## densified amorphous SiO2, reaction Si-O + HCl → Si-Cl + H-O of one molecule with one Si-O bond, at one 1.62 Å bond picked as typical, with the attacked Si bonded to 4 O, and the leaving O to 2 Si at an angle of 137° to the bond
PBE0-D3(BJ) on r2SCAN+rVV10 geometries results
remark: the glass is a bond-switching model; the highest of 2 saddles
computed E_LUMO − E_HOMO at Γ for the TS cell: 6.98 eV

## Ta3N5 glass, reaction Ta-N + H2 → Ta-H + H-N of one molecule with one Ta-N bond, single reaction site chosen for low ETS and low E_product, 2.2 Å bond, first shell of attacked Ta: 6 N, of leaving N: 3 Ta, θ at N = 94° and 172° relative to the bond
PBE0-D3(BJ) on r2SCAN+rVV10 geometries results
remark: a learned potential made the glass
computed Eg(Γ) before the molecule arrives: 2.97 eV
computed HOMO–LUMO gap of the reactant-complex cell at Γ: 2.99 eV

## InGaZnO4 glass, reaction Zn-O + H2 → Zn-H + H-O of one molecule with one Zn-O bond, at one typical 2.05 Å bond of the attacked ZnO5 unit, leaving-group O attached to 2 In and 2 Zn, its other bonds at 94°, 101° and 118° to this one
PBE0-D3(BJ) on r2SCAN+rVV10 geometries results
remark: a learned potential made the glass
computed Eg(Γ) before the molecule arrives: 3.34 eV
computed HOMO–LUMO gap of the reactant-complex cell at Γ: 3.40 eV

## Si4O5N2 glass, reaction Si-N + HBr → Si-Br + H-N of one molecule with one Si-N bond, attack on the Si of an SiN4 unit at one 1.62 Å bond chosen for a low saddle point, leaving N shared by 2 Si with a bridging angle of 142°
PBE0-D3(BJ) on r2SCAN+rVV10 geometries results
remark: a learned potential made the glass
computed Eg(Γ) before the molecule arrives: 5.80 eV
computed HOMO–LUMO gap of the reactant-complex cell at Γ: 5.79 eV

## amorphous SiOCN with 11% H (modelled as Si40O40N18C10H14), reaction Si-N + CH3OH → Si-OCH3 + H-N of one molecule with one Si-N bond, at one 1.78 Å bond picked as typical, with the attacked Si bonded to 1 O, 2 N and 1 C, and the leaving N to 3 Si at angles of 109° and 126° to the bond
PBE0-D3(BJ) on r2SCAN+rVV10 geometries results
remark: the glass is a bond-switching model; the attacked bond doesn't fully break
computed zone-center band gap of the reacted supercell: 6.05 eV

## La2Si2O7 glass, reaction Si-O + HF → Si-F + H-O of one molecule with one Si-O bond, at a representative 1.6 Å Si–O bond, with the attacked Si coordinated by 4 O, and the leaving O by 1 Si and 2 La at 124° and 134° to that bond
PBE0-D3(BJ) on r2SCAN+rVV10 geometries results
remark: a learned potential made the glass; the molecule splits at another bond first
computed zone-center band gap of the reacted supercell: 6.61 eV

## LaAlO3 glass, reaction La-O + H2 → La-H + H-O of one molecule with one La-O bond, at one typical 2.5 Å bond of the attacked LaO8 unit, leaving-group O attached to 1 Al and 3 La, its other bonds at 92°, 98° and 104° to this one
PBE0-D3(BJ) on r2SCAN+rVV10 geometries results
remark: a learned potential made the glass
computed Eg(Γ) before the molecule arrives: 5.87 eV
computed HOMO–LUMO gap of the reactant-complex cell at Γ: 5.99 eV
computed zone-center band gap of the reacted supercell: 5.87 eV

## Zr2Al2O7 glass, reaction Al-O + H2 → Al-H + H-O of one molecule with one Al-O bond, for cleavage of one 1.81 Å bond chosen for its low final-state energy, with attack on Al bound to 5 O and the leaving O bridging 2 Al and 1 Zr at 104° and 136° to the cleaved bond
PBE0-D3(BJ) on r2SCAN+rVV10 geometries results
remark: a learned potential made the glass
computed Eg(Γ) before the molecule arrives: 6.10 eV
computed HOMO–LUMO gap of the reactant-complex cell at Γ: 6.14 eV

## non-crystalline silicon oxycarbide containing 9 atom % C but no H (simulation cell Si42C10O64), reaction Si-C + CH3OH → Si-OCH3 + H-C of one molecule with one Si-C bond, at one 1.94 Å Si–C bond selected for a low transition-state energy, attacked Si coordinated by 3 O and 1 C, leaving C by 4 Si at 106°, 110° and 114° to that bond
PBE0-D3(BJ) on r2SCAN+rVV10 geometries results
remark: the glass is a bond-switching model
computed Eg(Γ) before the molecule arrives: 7.16 eV
computed HOMO–LUMO gap of the reactant-complex cell at Γ: 7.29 eV
computed E_LUMO − E_HOMO at Γ for the TS cell: 5.83 eV
computed zone-center band gap of the reacted supercell: 7.36 eV

## SnO2 glass, reaction Sn-O + HCl → Sn-Cl + H-O of one molecule with one Sn-O bond, attack on the Sn of an SnO6 unit at one 1.92 Å bond chosen for a low saddle point, leaving O shared by 2 Sn with a bridging angle of 140°
PBE0-D3(BJ) on r2SCAN+rVV10 geometries results
remark: a learned potential made the glass; the molecule falls apart with no barrier; the attacked bond doesn't fully break
computed zone-center band gap of the reacted supercell: 2.81 eV

## amorphous Hf2Si2O5N2, reaction Hf-O + H2 → Hf-H + H-O of one molecule with one Hf-O bond, at one 1.96 Å bond picked for a low transition state, with the attacked Hf bonded to 4 O and 2 N, and the leaving O to 1 Si and 1 Hf at an angle of 131° to the bond
PBE0-D3(BJ) on r2SCAN+rVV10 geometries results
remark: a learned potential made the glass; the attacked bond doesn't fully break
computed E_LUMO − E_HOMO at Γ for the TS cell: 5.04 eV
computed zone-center band gap of the reacted supercell: 5.08 eV

## Nb2O5 glass, reaction Nb-O + H2S → Nb-SH + H-O of one molecule with one Nb-O bond, attack on the Nb of an NbO5 unit at one 3.39 Å bond chosen for a low saddle point, leaving O shared by 2 Nb at 113° and 134° to that bond
PBE0-D3(BJ) on r2SCAN+rVV10 geometries results
remark: a learned potential made the glass; the attacked bond doesn't fully break
computed zone-center band gap of the reacted supercell: 3.87 eV

## As2Se3 glass, reaction As-Se + H2 → As-H + H-Se of one molecule with one As-Se bond, attack on the As of an AsSe3 unit at one 2.44 Å bond chosen for a low saddle point, leaving Se shared by 2 As with a bridging angle of 84°
r2SCAN+rVV10 results
remark: a learned potential made the glass
computed Eg(Γ) before the molecule arrives: 1.42 eV
computed HOMO–LUMO gap of the reactant-complex cell at Γ: 1.44 eV
computed E_LUMO − E_HOMO at Γ for the TS cell: 1.21 eV
computed zone-center band gap of the reacted supercell: 1.42 eV

## Ta2O5 glass, reaction Ta-O + CH3OH → Ta-OCH3 + H-O of one molecule with one Ta-O bond, site selected as typical, Ta–O distance 1.84 Å, first shell of 6 O for the attacked Ta and 2 Ta for the leaving O, Ta–O–Ta = 145°
PBE0-D3(BJ) on r2SCAN+rVV10 geometries results
remark: a learned potential made the glass; the attacked bond doesn't fully break; a higher saddle may lie on the way; the search may have missed a lower form
computed E_LUMO − E_HOMO at Γ for the TS cell: 5.32 eV

## La2Hf2O7 glass, reaction La-O + HF → La-F + H-O of one molecule with one La-O bond, at one 2.39 Å bond chosen for a low-lying TS, where the attacked La has 8 O neighbors and the leaving O has 1 Hf and 2 La, at 100° and 115° to the bond
PBE0-D3(BJ) on r2SCAN+rVV10 geometries results
remark: a learned potential made the glass
computed Eg(Γ) before the molecule arrives: 5.87 eV

## GeSe2 glass, reaction Ge-Se + NH3 → Ge-NH2 + H-Se of one molecule with one Ge-Se bond, site selected as typical, Ge–Se distance 2.38 Å, first shell of 4 Se for the attacked Ge and 2 Ge for the leaving Se, Ge–Se–Ge = 80°
PBE0-D3(BJ) on r2SCAN+rVV10 geometries results
remark: a learned potential made the glass
computed Eg(Γ) before the molecule arrives: 2.39 eV
computed HOMO–LUMO gap of the reactant-complex cell at Γ: 2.41 eV
computed zone-center band gap of the reacted supercell: 2.39 eV

## BSG oxide with a 4:15 B-to-Si atomic ratio (simulation cell Si30B8O72), reaction B-O + HCl → B-Cl + H-O of one molecule with one B-O bond, at one 1.36 Å bond of the attacked BO3 unit, selected for low transition-state energy, the leaving O bridging 1 B and 1 Si at an angle of 138°
PBE0-D3(BJ) on r2SCAN+rVV10 geometries results
remark: the glass is a bond-switching model; the attacked bond doesn't fully break
computed E_LUMO − E_HOMO at Γ for the TS cell: 7.09 eV
computed zone-center band gap of the reacted supercell: 7.14 eV

## SrTiO3 glass, reaction Ti-O + NH3 → Ti-NH2 + H-O of one molecule with one Ti-O bond, one representative 1.83 Å bond forming angles of 90°, 94° and 129° at O, with 5 O ligands on the attacked Ti and 2 Ti and 2 Sr on the leaving O
PBE0-D3(BJ) on r2SCAN+rVV10 geometries results
remark: a learned potential made the glass; the attacked bond doesn't fully break
computed E_LUMO − E_HOMO at Γ for the TS cell: 5.52 eV
computed zone-center band gap of the reacted supercell: 5.36 eV

## MgSiO3 glass, reaction Mg-O + NH3 → Mg-NH2 + H-O of one molecule with one Mg-O bond, at one typical 2.19 Å bond of the attacked MgO6 unit, leaving-group O attached to 1 Si and 3 Mg, its other bonds at 90°, 90° and 99° to this one
PBE0-D3(BJ) on r2SCAN+rVV10 geometries results
remark: a learned potential made the glass
computed Eg(Γ) before the molecule arrives: 6.43 eV
computed HOMO–LUMO gap of the reactant-complex cell at Γ: 6.68 eV
computed zone-center band gap of the reacted supercell: 5.29 eV

## Y2O3 glass, reaction Y-O + H2 → Y-H + H-O of one molecule with one Y-O bond, for one 2.29 Å Y–O linkage taken as typical, its attacked Y having 6 bonds to O and its outgoing O bridging 4 Y at 99°, 114° and 120° to the linkage
PBE0-D3(BJ) on r2SCAN+rVV10 geometries results
remark: a learned potential made the glass; the molecule splits at another bond first; the attacked bond doesn't fully break
computed zone-center band gap of the reacted supercell: 5.56 eV

## WO3 glass, reaction W-O + H2 → W-H + H-O of one molecule with one W-O bond, site selected as typical, W–O distance 2.02 Å, first shell of 5 O for the attacked W and 2 W for the leaving O, W–O–W = 170°
PBE0-D3(BJ) on r2SCAN+rVV10 geometries results
remark: a learned potential made the glass; its cells are open ones, with large voids; reducing the cations instead may be far more favourable; the attacked bond doesn't fully break
computed E_LUMO − E_HOMO at Γ for the TS cell: 3.21 eV
computed zone-center band gap of the reacted supercell: 4.17 eV

## Si40C44H60 model of a-SiC:H at 42 at% H, reaction Si-C + HCl → Si-Cl + H-C of one molecule with one Si-C bond, at one typical 1.88 Å bond of the attacked SiC4 unit, leaving-group C attached to 2 H and 2 Si, its other bonds at 107°, 108° and 111° to this one
r2SCAN+rVV10 results
remark: the glass is a bond-switching model
computed Eg(Γ) before the molecule arrives: 2.92 eV
computed HOMO–LUMO gap of the reactant-complex cell at Γ: 2.92 eV
computed E_LUMO − E_HOMO at Γ for the TS cell: 1.88 eV
computed zone-center band gap of the reacted supercell: 2.96 eV

## In2O3 glass, reaction In-O + HCl → In-Cl + H-O of one molecule with one In-O bond, for one 2.21 Å bond chosen for a low-energy transition state, attacked In bonded to 5 O, leaving O bonded to 4 In at 91°, 97° and 155° to that bond
PBE0-D3(BJ) on r2SCAN+rVV10 geometries results
remark: a learned potential made the glass; the molecule falls apart with no barrier
computed zone-center band gap of the reacted supercell: 2.96 eV